DFT results

elementary step (CH3)3CNH2* → (CH3)3CNH* + H* over Mo(110) in the presence of 1.7 adsorbed PhEt molecules per nm², 1.75 nm² cell, PhEt: ethylbenzene
functional: harmonic transition-state theory on rev-vdW-DF2
remark: this method missed its lab check on clean surfaces' barriers; the barrier may be too high, as the path starts above the reactants' lowest state; the layer rearranges into a higher form than its reference, and a lower one may exist; the search may have missed a lower arrangement of the layer; may be too fast, as any rise to the separated fragments isn't counted
200 °C forward rate constant, log10(k/s⁻¹): 4.9
300 °C forward rate constant, log10(k/s⁻¹): 6.3
400 °C forward rate constant, log10(k/s⁻¹): 7.3

surface reaction CH3CH2I* → CH2CH2I* + H* over Rh(111) at a Me-amd coverage of 2.5 per nm², 1.57 nm² cell, Me-amd: N,N'-dimethylacetamidinate
functional: harmonic transition-state theory on rev-vdW-DF2
remark: this method missed its lab check on clean surfaces' barriers; may be too fast, as any rise to the separated fragments isn't counted; a reactant or product has no intact minimum
200 °C forward rate constant, log10(k/s⁻¹): 3.4
300 °C forward rate constant, log10(k/s⁻¹): 5.0
400 °C forward rate constant, log10(k/s⁻¹): 6.2
log10 of the reactive sticking probability at 300 °C, assuming no blocking by the layer: -2.4

CH3C(O)CHC(CH2)O elimination step Ir(CH3C(O)CHC(CH2)O)(acac)2* ⟶ Ir(acac)2* + CH3C(O)CHC(CH2)O* on an Ir(100) slab, acac: acetylacetonate
functional: harmonic transition-state theory on rev-vdW-DF2
remark: this method missed its lab check on barriers; the barrier may be too low, as DFT didn't follow the whole path
200 °C forward rate constant, log10(k/s⁻¹): 8.0
300 °C forward rate constant, log10(k/s⁻¹): 9.2
400 °C forward rate constant, log10(k/s⁻¹): 10.1
log10(k_rev/s⁻¹) at 300 °C, per site at unit coverages: -2.4

splitting of RuCl2(CO)3* into RuCl2(CO)2* and CO* on the (0001) face of ruthenium with preadsorbed chlorine at 3.9 × 10¹⁴ cm⁻², 1.02 nm² cell
functional: harmonic transition-state theory on rev-vdW-DF2
remark: this method missed its lab check on clean surfaces' barriers; the layer rearranges into a higher form than its reference, and a lower one may exist; the saddle has no imaginary mode on a rigid slab; may be too fast, as any rise to the separated fragments isn't counted
200 °C forward rate constant, log10(k/s⁻¹): 10.7
300 °C forward rate constant, log10(k/s⁻¹): 10.9
400 °C forward rate constant, log10(k/s⁻¹): 11.0